compound  space group  case  functional  remark  result  experimental value
francium sodium hydride FrNaH2  P4/nmm  (100) facet, 4.5 Å film  hybrid DFT (HSE06)  -  E_vac − E_CBM 0.76 eV  -
PtPdTe3Se  -  sheet  hybrid DFT (HSE06)  doubtful  electron work function 5.21 eV  -
InAl8 intermetallic  I4/mmm  -  HSEsol+SOC  doubtful  average DOS within approximately ±0.4 eV of the Fermi level 0.394 states/eV per atom  -
2H-SnS2  P-3m1  sheet, 5 layers  PBEsol+D3(BJ)  -  E_vac − E_CBM 5.26 eV  SnS2 (P-3m1): electron affinity = 4.24 eV
aluminum arsenide AlAs  -  Ir(Al) center, 1 in 27  DFT (r2SCAN)  -  a-axis lattice constant 5.674 Å; mean distance between the dopant and its 4 nearest neighbours 2.404 Å; lattice volume change on a per-atom basis -0.215 %  -
Mg2Tl  P-62m  (10-10) surface, 14.1 Å film  hybrid DFT (HSE06)  doubtful: it includes the strain energy of another functional's geometry  surface formation energy 0.61 J m-2  -
Al5As4Sb  Cm  neutral Al vacancy (site 5 of 5), 50-atom cell  DFT (r2SCAN)  doubtful: the moment doesn't fit the electron count, so bands are partly filled on this k-mesh  theoretical largest spacing between adjacent energy levels near the Fermi level 1.121 eV; theoretical HOMO-LUMO energy gap ΔE_HL 0.000 eV  -
Fe3Co3Pt2Ni2  P4mm  -  DFT-PBEsol  -  elastic tensor component C13 219.1 GPa; elastic tensor component C33 261.1 GPa; elastic tensor component C44 147.7 GPa; largest on-site spin moment 2.790 μB; Poisson's ratio (Voigt–Reuss–Hill average) 0.348; longitudinal wave velocity of the polycrystalline aggregate 5.308 km s⁻¹  -